DFT results

A neutral Al-on-V antisite in VRh6Al [P4/mmm] (32-atom cell, from the pure elements) was studied in r2SCAN+SOC, where its energy of formation equals -0.11 eV.

Within HSE06 hybrid DFT, neutral V(N) (next to 1 In, 3 Sc and 2 Y) in monoclinic Y2Sc3InN6 [#10] (24-atom supercell, referenced to the pure elements) (remark: doubtful: it includes the strain energy of another functional's geometry) is found to have an energy of formation of 3.10 eV.

Within GGA-PBEsol, neutral v(V) in tetragonal ZrVF6 [#139] (32-atom supercell, referenced to the pure elements) (remark: doubtful) is found to have an energy of formation of 1.98 eV.

Neutral V(C) (site 2 of 3) in monoclinic Ge7Si2C3 [#8] (36-atom supercell, referenced to the pure elements) was studied in PET-OMAD-S (machine-learned potential), where its energy of formation equals 0.74 eV.